First-principles data

[r2SCAN+D3(BJ)-ATM] tetragonal TiAu4 [I4/m], +1.6% (110) biaxial strain (remark: doubtful: the average over energy may be far from the value at the Fermi level itself, and can even change the other way): DOS near EF (about ±0.2 eV) = 0.645 states/eV per atom
[DFT (PBEsol)] hexagonal YHfPt4Zn2 [P-6m2]: DOS near EF (about ±0.2 eV) = 0.394 states/eV per atom, Hill shear modulus = 53.21 GPa, isotropic Young's modulus in the Voigt–Reuss–Hill (VRH) scheme = 143.9 GPa, elastic stiffness constant C11 = 242.1 GPa, elastic stiffness constant C12 = 143.2 GPa, elastic stiffness constant C13 = 111.0 GPa
[optB86b-vdW] TiIr [Cmmm], +1.5% biaxial strain in the (001) plane: DOS near EF (about ±0.2 eV) = 0.815 states/eV per atom, average Fermi velocity = 3.468 10⁵ m/s, strain energy = 8.704 meV/atom, average in-plane stress (σxx + σyy)/2 (tensile > 0) = 6.384 GPa
[hybrid DFT (HSE06)] W2MoSiC4 [P3m1]: DOS near EF (about ±0.2 eV) = 0.325 states/eV per atom
[r2SCAN+D3(BJ)-ATM] tetragonal MgScSn2 [P4/mmm]: DOS near EF (about ±0.2 eV) = 0.510 states/eV per atom
[hybrid DFT (HSE06)] tetragonal CaLa2Zn [P4/mmm], -1.6% (100) biaxial strain: DOS near EF (about ±0.2 eV) = 0.656 states/eV per atom, strain energy = 2.753 meV/atom, average in-plane stress (σxx + σyy)/2 (tensile > 0) = -0.838 GPa
[hybrid DFT (HSE06)] hexagonal ScIrSi [P-62m]: DOS near EF (about ±0.2 eV) = 0.235 states/eV per atom
[hybrid DFT (HSE06)] tetragonal TiRu5Al4 [P4/mmm]: DOS near EF (about ±0.2 eV) = 0.541 states/eV per atom
[DFT (r2SCAN)] orthorhombic Al4NAs3 [Amm2], +3% (010) biaxial strain (remark: doubtful: the average over energy may be far from the value at the Fermi level itself, and can even change the other way): DOS near EF (about ±0.2 eV) = 0.076 states/eV per atom
[hybrid DFT (HSE06)] orthorhombic Sn2Mo2CGe3 [Pmm2] (remark: doubtful: it relaxed to a cell whose proportions differ from the given one's by over 8%): DOS near EF (about ±0.2 eV) = 0.380 states/eV per atom
[hybrid DFT (HSE06)] cubic ScZrRuCu [F-43m]: DOS near EF (about ±0.2 eV) = 0.483 states/eV per atom
[DFT (r2SCAN)] tetragonal TiGaAs [P4/nmm]: DOS near EF (about ±0.2 eV) = 0.634 states/eV per atom, intraband plasma frequency ωp (isotropic average) = 5.132 eV, bare in-plane plasma frequency ωp,ab = 5.360 eV, ħω_p,c = 4.643 eV, mean ρ0 × λ over crystal directions = 10.07 10⁻¹⁶ Ω m², (ρλ)_ab = 9.506 10⁻¹⁶ Ω m²